According to PBEsol ΔSCF on r2SCAN+rVV10 geometries, a surface Hf atom (bonded to 6 O; 1.7 Å below the adsorbate-free surface's top heavy atom) beside intact adsorbed Cl2 on aminated monoclinic HfO2(001) (bridging NH2: 3.8 nm⁻², bridging OH: 3.8 nm⁻²) (coverage = 0.95/nm2) (remark: its lab check passed, but had no case like this; the surface is metastable, as it has a lower form; at best metastable, as a reacted form is lower; a bond of the surface opens; less sure for a transition metal in a compound) has a Hf 4f7/2 CLS relative to the substrate component of 0.09 eV.